Calculated properties

According to LDA, Hg3ZnSe2Te2 [Cm] has an enthalpy of formation of -0.23 eV/atom. At the r2SCAN level, ScAl3N4 [Pm-3m] shows an enthalpy of formation of -1.47 eV/atom. According to PET-OMat-S (machine-learned potential), Mn2AuAl [Pmmm] has an enthalpy of formation of -0.14 eV/atom. According to LDA, rock-salt RbCl (remark: doubtful: it includes the strain energy of another functional's geometry) has an enthalpy of formation of -2.15 eV/atom. Experiment gives it a formation enthalpy of -430.4 kJ/mol (rock-salt, 298 K).